Simulation summary

Formula  Case  Theory  Remark  Transition-state energy relative to the gas-phase reactant [eV]
reaction Ru(acac)3* → Ru(CH3C(O)CHC(CH2)O)(acac)2* + H* on Ru(0001) precovered with 3.8 NH per nm²  1.59 nm² cell, acac: acetylacetonate  rev-vdW-DF2  this method missed its lab check on clean surfaces' barriers; any barrier to entering the layer is left out  -2.09
MoCl5* dissociation to MoCl4* + Cl* on O/Mo(110) with 6.2 O atoms/nm²  1.12 nm² cell  optB88-vdW//rev-vdW-DF2  the same calculation in rev-vdW-DF2 missed its lab check on clean surfaces' barriers; the saddle has no imaginary mode on a rigid slab; the layer rearranges into a higher form than its reference, and a lower one may exist  -5.09
the reaction Si2H6* → SiH3SiH2* + H* on Si-terminated tetragonal MoSi2(112) precovered with 16.9 Si per nm²  1.24 nm² cell  r²SCAN+rVV10//rev-vdW-DF2  the same calculation in rev-vdW-DF2 missed its lab check on clean surfaces' barriers; the layer has a lower arrangement that the search missed; the surface itself rearranges; counts from the reactant's rearranged layer  -0.03
CH3CH2OH* dissociation to CH3CHOH* + H* on Cl/Rh(111) with 6.0 Cl atoms/nm²  1.01 nm² cell  RPBE//rev-vdW-DF2  any barrier to entering the layer is left out  1.13
reaction Al(acac)Cl2* → Al(acac)Cl* + Cl* on Al-terminated θ-CuAl2(001)  acac: acetylacetonate  rev-vdW-DF2  this method missed its lab check  -1.77
the reaction Ir(EtCp)(cod)* → Ir(cod)* + (EtCp)* on Ir(111) precovered with 1.2 (EtCp) per nm²  1.61 nm² cell, cod: 1,5-cyclooctadiene  r²SCAN+rVV10//rev-vdW-DF2  the same calculation in rev-vdW-DF2 missed its lab check on clean surfaces' barriers; the barrier may be too high, as the path starts above the reactants' lowest state; any barrier to entering the layer is left out; the saddle is mainly another motion than the bond's breaking  -0.31
surface step Al(Me-amd)(CH3)2* → Al(CH3)2* + Me-amd* on the Al/Rh-terminated RhAl(110) surface  Me-amd: N,N'-dimethylacetamidinate  RPBE//rev-vdW-DF2  only an estimate, as no saddle converged  0.45